Computed values

monoclinic PbHgBa (C2/m) was studied in PBE+D3, where its density of states within about 0.2 eV of the Fermi level equals 0.257 states/eV per atom.
Within DFT-PBEsol, tetragonal Pd$_{2}$YSi$_{2}$ (I4/mmm) is found to have a density of states within about 0.2 eV of the Fermi level of 0.498 states/eV per atom, a shear modulus (Hill average) of 58.69 GPa, a Young's modulus (Hill average) of 155.1 GPa, an elastic constant C11 of 213.4 GPa, an elastic constant C12 of 74.91 GPa and an elastic constant C13 of 128.2 GPa.
orthorhombic Ni$_{2}$Pt$_{2}$Pd (Imm2) (constrained to the CoPt$_{2}$Ni$_{2}$ lattice) was studied in DFT-PBE, where its density of states within about 0.2 eV of the Fermi level equals 1.504 states/eV per atom, its spin polarisation near the Fermi level equals -47.22 % and its largest spin moment on one atom equals 0.770 μB.
Within rVV10, hexagonal MoSnTe$_{4}$ (P$\bar{6}$m2) is found to have a density of states within about 0.2 eV of the Fermi level of 0.404 states/eV per atom.
monoclinic ordered W$_{0.875}$Mo$_{0.125}$ (C2/m) (ε$_{biax}$ = +2.4% in the (001) plane, all other strains zero) was studied in SCAN, where its density of states within about 0.2 eV of the Fermi level equals 0.457 states/eV per atom.
Within DFT (LDA), a two-dimensional crystal of MoZrS$_{4}$ is found to have a density of states within about 0.2 eV of the Fermi level of 0.578 states/eV per atom.
Within PBEsol+SOC, rhombohedral MoTa (R$\bar{3}$m) (+4.5% isotropic strain within the (0001) plane) is found to have a density of states within about 0.2 eV of the Fermi level of 0.850 states/eV per atom.
Within DFT (LDA), tetragonal SnCdSe$_{2}$ (P4mm) (constrained to the CdSnS$_{2}$ lattice) is found to have a density of states within about 0.2 eV of the Fermi level of 0.362 states/eV per atom and a mean Fermi velocity of 4.670 10⁵ m/s.
ZrCu (Pm-3m) was studied in DFT-r2SCAN, where its density of states within about 0.2 eV of the Fermi level equals 1.386 states/eV per atom and its mean Fermi velocity equals 2.924 10⁵ m/s.
Within r2SCAN+rVV10, monoclinic NiPt$_{2}$CoSi$_{4}$ (Pm) (constrained to the CoPt$_{2}$NiGe$_{4}$ lattice) is found to have a density of states within about 0.2 eV of the Fermi level of 0.342 states/eV per atom.
rhombohedral Ti$_{3}$WHfC$_{5}$ (R3m) (uniaxial [0001] strain of +3%) was studied in DFT-r2SCAN, where its density of states within about 0.2 eV of the Fermi level equals 0.182 states/eV per atom.
Within DFT-PBEsol, IrAgCd4Al2 (R3m) (at 15 GPa) is found to have a density of states within about 0.2 eV of the Fermi level of 0.257 states/eV per atom.